Calculated properties

At the r²SCAN+rVV10 level, monoclinic RbYHgS3 (rubidium yttrium mercury sulfide) in P2_1/m shows a ΔHf of -1.46 eV/atom.

According to r²SCAN+rVV10, rhombohedral LiBeP (lithium beryllium phosphide) in R-3m has a ΔHf of -0.62 eV/atom.

At the DFT (r2SCAN) level, monoclinic Ho2ZnTiO6 (holmium zinc titanium oxide) in P2_1/c shows a ΔHf of -3.33 eV/atom.

At the DFT (r2SCAN) level, MgCuGa5 in P4/mmm shows a ΔHf of -0.03 eV/atom.

At the DFT (r2SCAN) level, orthorhombic KNaRhH5 (potassium sodium rhodium hydride) in Pmm2 shows a ΔHf of -0.33 eV/atom.

In experiments on Y2W3O12 (Pbcn), the formation enthalpy is -4740 kJ/mol. According to r²SCAN+rVV10, monoclinic Y2W3O12 (yttrium tungsten oxide) in C2/c has a ΔHf of -2.90 eV/atom.

According to DFT (r2SCAN), orthorhombic RuSbAs in Pmn2_1 has a ΔHf of -0.35 eV/atom.

At the r²SCAN+rVV10 level, Sn2P2S6 in R-3 shows a ΔHf of -0.36 eV/atom.

Experimentally, Rb2SiF6 (Fm-3m) has a formation enthalpy of -2838 kJ/mol (single crystal, 298 K). At the DFT (r2SCAN) level, cubic Rb2SiF6 in Fm-3m shows a ΔHf of -3.42 eV/atom.

According to DFT (r2SCAN), tetragonal Nb4CuGe (niobium copper germanide) in I422 has a ΔHf of -0.25 eV/atom.

At the r²SCAN+rVV10 level, ZnGeSbP in Cc shows a ΔHf of -0.12 eV/atom.

According to DFT-PBE, orthorhombic Ba-La-In compound BaLaIn2 in Cmmm has a ΔHf of -0.47 eV/atom.

At the DFT (r2SCAN) level, orthorhombic KLi2Br3 (potassium lithium bromide) in Cmc2_1 shows a ΔHf of -1.80 eV/atom.

At the DFT (r2SCAN) level, Ca4Ga3Si5 in P-6m2 shows a ΔHf of -0.48 eV/atom.

According to DFT (r2SCAN), cubic RuPtP (ruthenium platinum phosphide) in F-43m has a ΔHf of -0.54 eV/atom.

At the DFT (r2SCAN) level, hexagonal V3MoP4 (vanadium molybdenum phosphide) in P-6m2 shows a ΔHf of -0.83 eV/atom.

According to DFT (r2SCAN), tetragonal Li2CdZnP2 (lithium cadmium zinc phosphide) in P-4m2 has a ΔHf of -0.60 eV/atom.

According to DFT (r2SCAN), tetragonal PbAcTe (lead actinium telluride) in I4/mmm has a ΔHf of -1.23 eV/atom.

At the hybrid DFT (HSE06) level, tetragonal SrLaON in P4/mmm shows a ΔHf of -2.02 eV/atom.

According to DFT (r2SCAN), hexagonal Ca2ZnSi3 (calcium zinc silicide) in P-6m2 has a ΔHf of -0.44 eV/atom.

At the DFT (r2SCAN) level, cubic ThRh3B (thorium rhodium boride) in Pm-3m shows a ΔHf of -0.93 eV/atom.

According to DFT (r2SCAN), Li6BaAu in R-3m has a ΔHf of -0.16 eV/atom.

At the r²SCAN+rVV10 level, tetragonal Cs3H2F in P4/mmm shows a ΔHf of -1.15 eV/atom.

According to r²SCAN+rVV10, Rb2AgBiBr6 in I4/m has a ΔHf of -1.25 eV/atom.